Ba2 O7 P1 V1 (space group #8), neutral O-site vacancy (site 2 of 5), 33-atom host supercell by PBEsol+DMFT => largest lasting moment of a d shell in the paramagnet 0.025 μB, largest instantaneous moment of a d shell 1.509 μB
Ge4 Hf1 Mo11 (space group #71), pair in the close arrangement by DFT-PBEsol (remark: doubtful) => interaction energy of the pair (negative for attraction) 0.383 eV
Cu1 Pt6 Sb1 (space group #225), substitutional In on the Sb site, 1/4 substitution by DFT-PBEsol (remark: doubtful) => substitution energy -0.65 eV
ZnS (space group P3m1), Hf substituting for Zn (site 2 of 8), 1 in 24 by MS0 (remark: doubtful: the moment doesn't fit the electron count, so bands are partly filled on this k-mesh) => net spin moment of the cell 1.875 μB, largest spin moment on one atom 0.989 μB
Ni4 Pd4 Rh1(110) (space group #139), t<sub>film</sub> = 11.2 Å by DFT-HSE06 (remark: doubtful: the cells may be in different spin or electronic states, so their differences needn't come from the stated change) => work function 4.65 eV
Co1 Ni2 Si6 (space group #12) by DFT-r2SCAN (remark: doubtful: the k-mesh, or the interpolation on it, may be too coarse) => density of states within about 0.4 eV of the Fermi level 0.156 states/eV per atom
Mo1 Pd6 Ti1 (space group #25), neutral Mo-site vacancy, 32-atom cell, μ<sub>i</sub> = μ<sub>i</sub>(pure element) by PET-OMAD-S (machine-learned potential) => defect formation energy 1.68 eV
Pb7 S4 Se4 Sn1 (space group #10), neutral Se-on-S antisite defect (site 2 of 3), 32-atom cell, μ<sub>i</sub> = μ<sub>i</sub>(pure element) by DFT-PBEsol => defect formation energy -0.03 eV
Rh6 Sn1 W1 (space group #123), substitutional Mo on the W site, 1/4 substitution by DFT-r2SCAN => density of states within about 0.4 eV of the Fermi level 0.637 states/eV per atom
Be1 N2 O1 Sr3(110) (space group #123), t<sub>film</sub> = 13.2 Å by r²SCAN+rVV10 => surface energy 0.74 J/m²
In1 Pt9 Ti2 (space group #123), neutral In-on-Pt antisite defect (site 2 of 4), 24-atom cell, μ<sub>i</sub> = μ<sub>i</sub>(pure element) by OFR2 (remark: doubtful: it includes the strain energy of another functional's geometry) => defect formation energy 0.81 eV
Mo5 Ta1(10-10) (space group #164), t<sub>film</sub> = 11.6 Å by HSEsol+SOC => work function 4.05 eV
Pd5 V4 (space group #139) by MACE-MPA-0 (machine-learned potential) => elastic constant C44 93.46 GPa, Poisson's ratio (Hill average) 0.332, longitudinal speed of sound in a polycrystal 5.040 km/s, transverse speed of sound in a polycrystal 2.529 km/s, elastic Debye temperature 346.1 K
LaCu2 (space group I41/amd), (100) surface, 11.9 Å film by SG4 => density of states within about 0.2 eV of the Fermi level 0.612 states/eV per atom
Ir1 Pt3 Sb8 (space group #148) by vdW-DF2 (remark: doubtful: it includes the strain energy of another functional's geometry) => energy of formation -0.03 eV per atom
Ag1 Cl2 Li1 (space group #115), neutral Ar interstitial, 32-atom cell, μ<sub>i</sub> = μ<sub>i</sub>(pure element) by DFT-r2SCAN => defect formation energy 1.17 eV